{"formula": "As in place of one Ru atom 0.8 Å below the stepped Ru(10-15) surface", "xc": "RPBE on rescaled rev-vdW-DF2 geometries", "remark": "the same calculation in rev-vdW-DF2 missed its lab check on pure metals", "substitution energy (As taken from gaseous AsH3 minus 3/2 H2, Ru returned to solid Ru) [eV]": -1.39, "segregation energy (from the like site 3.9 Å deep, negative if this site is favored) [eV]": -1.84}
{"formula": "In_Ta substitutional defect in amorphous Ta₃₆Si₁₄N₅₀", "case": "mean over sites", "xc": "DFT-r2SCAN", "remark": "not checked against measurements; a learned potential made the glass; only 1 site gave a value", "substitution energy (against bulk In and bulk Ta) [eV]": 2.47}
{"formula": "Ag in place of one Nb atom 4.6 Å below the Nb(110) surface", "xc": "RPBE on rescaled rev-vdW-DF2 geometries", "remark": "the same calculation in rev-vdW-DF2 missed its lab check on pure metals", "substitution energy (Ag taken from solid Ag, Nb returned to solid Nb) [eV]": 0.57}
{"formula": "Ga substituting for one Al atom at a depth of 5.3 Å in Al-terminated Al₃Ta(110)", "xc": "r2SCAN+rVV10 on rescaled rev-vdW-DF2 geometries", "remark": "the same calculation in rev-vdW-DF2 missed its lab check on pure metals", "substitution energy (Ga taken from gaseous GaH3 minus 3/2 H2, Al returned to solid Al) [eV]": -1.34}
{"formula": "Cu(100) with one Cu atom 5.4 Å below the surface replaced by O", "case": "O relaxes off the site", "xc": "rev-vdW-DF2", "remark": "this method missed its lab check on pure metals", "substitution energy (O taken from gaseous H2O minus H2, Cu returned to solid Cu) [eV]": 2.55}
{"formula": "Bi_W substitutional defect in amorphous WN", "case": "mean over sites", "xc": "RPBE on r2SCAN geometries", "remark": "not checked against measurements; a learned potential made the glass", "substitution energy (against bulk Bi and bulk W) [eV]": 3.34}
{"formula": "I in place of one Ti atom 2.2 Å below the Ti(0001) surface", "xc": "BEEF-vdW on rescaled rev-vdW-DF2 geometries", "remark": "the same calculation in rev-vdW-DF2 missed its lab check on pure metals; magnetic, but relaxed without spin", "substitution energy (I taken from gaseous HI minus ½ H2, Ti returned to solid Ti) [eV]": 1.28}
{"formula": "Si in place of one Co atom 1.9 Å below the ferromagnetic Co(0001) surface", "xc": "BEEF-vdW on rescaled rev-vdW-DF2 geometries", "remark": "the same calculation in rev-vdW-DF2 missed its lab check on pure metals", "substitution energy (Si taken from solid Si, Co returned to ferromagnetic solid Co) [eV]": -0.70, "segregation energy (from the like site 4.0 Å deep, negative if this site is favored) [eV]": 0.14}
{"formula": "Mg_Ni in NiSi₂(111) (Si-terminated, site depth 0.7 Å)", "case": "Mg relaxes off the site", "xc": "rev-vdW-DF2", "remark": "this method missed its lab check on pure metals", "substitution energy (Mg taken from solid Mg, Ni returned to ferromagnetic solid Ni) [eV]": 1.57}
{"formula": "Ni_Si in ScSi(010) (Sc-terminated, site depth 2.1 Å)", "case": "axes c < a < b", "xc": "r2SCAN+rVV10 on rescaled rev-vdW-DF2 geometries", "remark": "the same calculation in rev-vdW-DF2 missed its lab check on pure metals", "substitution energy (Ni taken from ferromagnetic solid Ni, Si returned to solid Si) [eV]": 0.67}
{"formula": "W(100) with one W atom 4.6 Å below the surface replaced by Cl", "xc": "r2SCAN+rVV10 on rescaled rev-vdW-DF2 geometries", "remark": "the same calculation in rev-vdW-DF2 missed its lab check on pure metals", "substitution energy (Cl taken from gaseous HCl minus ½ H2, W returned to solid W) [eV]": 5.77}
{"formula": "substitutional C at a top-layer Si site of Co/Si-terminated CoSi(100)", "xc": "BEEF-vdW on rescaled rev-vdW-DF2 geometries", "remark": "the same calculation in rev-vdW-DF2 missed its lab check on pure metals; the clean slab may be magnetic", "substitution energy (C taken from gaseous CH4 minus 2 H2, Si returned to solid Si) [eV]": 3.65}
{"formula": "single Zn-for-Rh substitution in the uppermost atomic plane of Rh(100)", "xc": "BEEF-vdW on rescaled rev-vdW-DF2 geometries", "remark": "the same calculation in rev-vdW-DF2 missed its lab check on pure metals", "substitution energy (Zn taken from solid Zn, Rh returned to solid Rh) [eV]": -1.07, "segregation energy (from the like site 3.7 Å deep, negative if this site is favored) [eV]": -0.66}
{"formula": "As in place of one Si atom 0.6 Å below the Si-terminated hexagonal MoSi2(10-11) surface", "xc": "r2SCAN+rVV10 on rescaled rev-vdW-DF2 geometries", "remark": "the same calculation in rev-vdW-DF2 missed its lab check on pure metals", "substitution energy (As taken from gaseous AsH3 minus 3/2 H2, Si returned to solid Si) [eV]": -1.07, "segregation energy (from the like site 4.5 Å deep, negative if this site is favored) [eV]": -1.36}
{"formula": "W on Pd's site in amorphous Pd78Cu6Si16", "case": "mean over sites", "xc": "RPBE on r2SCAN geometries", "remark": "not checked against measurements; a learned potential made the glass", "substitution energy (against bulk W and bulk Pd) [eV]": 1.31}
{"formula": "Mo_Pt in PtSi(011) (Si-terminated, site depth 4.0 Å)", "case": "axes b < a < c", "xc": "RPBE on rescaled rev-vdW-DF2 geometries", "remark": "the same calculation in rev-vdW-DF2 missed its lab check on pure metals", "substitution energy (Mo taken from solid Mo, Pt returned to solid Pt) [eV]": 0.89}